Computed values

Compound; Method; Remark; Activation barrier from the separately adsorbed reactants [eV]
reaction between adsorbed PtF6 and one hydrogen adatom yielding surface-bound PtF5 and HF on the Si-terminated (011) face of PtSi (axes chosen so that b < a < c); RPBE//rev-vdW-DF2; "the path may rise further; only an estimate, as no saddle converged; further bonds break past the saddle"; 1.14